* ScAl (Pm-3m), scandium-on-aluminum-site plus aluminum monovacancy pair: PBEsol + transition-state theory with r²SCAN vibrations (remark: the same calculation in r2SCAN missed its lab check on diffusion in compounds) log₁₀ of the defect's own diffusivity (cm²/s, not multiplied by defect concentration) at 300 °C -16.3
* SrTiO3 (perovskite, 8 f.u.) with 1 Mg-for-Ti and 2 Nb-for-Ti substitutions, lowest arrangement found, stress-free, space group P1: r²SCAN+rVV10 (remark: not checked against measurements; its symmetry isn't settled) Mg effective coordination number 6, maximum displacement of magnesium atoms from their ideal sites 0.02 Å, ⟨Nb–X⟩ bond length 1.974 Å, minimum Nb bond distance d_min 1.926 Å, Nb effective coordination number 5.9, maximum displacement of niobium atoms from their ideal sites 0.02 Å
* interstitial F at the coincidence interface of Pnma NiSi(010) with two sheets of graphene, one solute atom per 1.13 nm², matched at 4:21 surface cells, rotated by 12.6°, graphene strained by 2.4% and 1%: rev-vdW-DF2 (remark: not checked against measurements; an idealized interface, with no sites tried inside the graphene) segregation energy of the most favorable segregation site, with respect to an interstitial site in bulk NiSi (negative for binding) -4.56 eV
* Ga vacancy near the interface of Al2O3 on GaN(0001), 4.2 Å into the GaN from interface 2, the N face, (000-1), of GaN against Al2O3, at a site bonded to 4 N, Fermi level at the VBM of GaN, against α-Ga: hybrid DFT (HSE06) (remark: one site in one model; a hybrid's energy for a metal is a doubtful reference; not checked against measurements) E_form(q = 0) 7.84 eV, E_form(q = -1) 9.27 eV, E_form(q = -2) 11.07 eV, E_form(q = -3) 13.27 eV
* an isolated pair of neutral O and K atoms, lowest electronic state found, classical scattering by the repulsive part of the potential, by centre-of-mass energy: scalar-relativistic PBE0 (remark: not checked against measurements) diffusion cross-section Q⁽¹⁾ at E = 100 eV 2.07 Å², diffusion cross-section Q⁽¹⁾ at E = 300 eV 1.22 Å², diffusion cross-section Q⁽¹⁾ at E = 1000 eV 0.546 Å², diffusion cross-section Q⁽¹⁾ at E = 3000 eV 0.216 Å²
* Ge:ZrO2, tetragonal P42/nmc, 6.25% cation-site substitution with 3.12% O-site vacancies that are not charge-compensated, stress-free, one quasi-random Zr30Ge2O62 cell: DFT (r2SCAN) (remark: the same calculation in r2SCAN+rVV10 missed its lab check) orientationally averaged static dielectric constant, clamped cell 42.2, lowest principal static κ at fixed strain 19.9, middle principal static relative permittivity at fixed strain 49.7, ε_max^S (static, largest principal value) 57.1
* *AlClF2 → *AlClF + *F on Al3Ti(110) (Al-terminated): rev-vdW-DF2 (remark: this method puts whole depositions too far uphill) reaction energy E_rxn, non-interacting separate adsorbates 0.50 eV
* a-Al2O3 (7.2 OH/nm²), C atom (bonded to 2 C and N) of intact adsorbed aniline, coverage 0.90 per nm²: r²SCAN ΔSCF on r²SCAN+rVV10 geometries (remark: not checked against measurements; one small patch, and a learned potential made the glass; the surface is metastable, as it has a lower form) shift in carbon 1s binding energy from that of carbon bonded to nitrogen and 2 carbon atoms in aniline vapour 0.19 eV, initial-state part of the C 1s shift (relative to C bonded to N and 2 C in gaseous aniline) 1.11 eV, final-state (screening) part of the C 1s shift (relative to C bonded to N and 2 C in gaseous aniline) -0.92 eV
* layered hexagonal (held flat) GaN with Mg on 16.7% of the cation sites and Zr on 16.7% of the cation sites, stress-free, one quasi-random Ga32Mg8Zr8N48 cell: DFT-LDA (remark: not checked against measurements) a 3.407 Å, lattice parameter c 4.554 Å
* amorphous SiBCN network in which 8% of the atoms are hydrogen (simulation cell Si28B24N54C8H10), reaction B-C + H2 → B-H + H-C of one molecule with one B-C bond, at one 1.57 Å bond picked as typical, with the attacked B bonded to 2 N and 1 C, and the leaving C to 2 B and 2 Si at angles of 108°, 113° and 114° to the bond, in the product: r²SCAN+rVV10 (remark: the glass is a bond-switching model) QTAIM charge of the attacked B center 2.11 e, leaving C Bader charge -2.16 e, Bader effective charge of the attacking H atom from the molecule -0.63 e, transferred-H Bader charge 0.03 e
* N_O in amorphous In-Zn oxide (In:Zn = 1:5), at an O site originally bonded to Zn at 2.02 Å, Zn at 2.04 Å, Zn at 2.05 Å, In at 2.30 Å: hybrid DFT (HSE06) (remark: a learned potential made the glass; not checked against measurements, and a related check on crystals missed; one site in one model) energy of the oxygen vacancy filling reaction with half a molecule of N2 (defect charge 0 unfilled and -1 filled, Fermi level at the conduction band minimum, negative if favoured) 0.08 eV, energy of the oxygen vacancy filling reaction with half a molecule of N2 (defect charge +2 unfilled and -1 filled, Fermi level at the conduction band minimum, negative if favoured) 0.26 eV
* Σ21 (541)[-111] symmetric tilt grain boundary in CsCl-type IrAl: r²SCAN + Landauer transport (remark: this method missed its lab check on pure metals' clean boundaries; may not be converged) AR 9.12 fΩ m², average probability of electron reflection 73.9 %, Landauer conductance divided by cross-sectional area 0.08101 ×10¹⁵ S/m²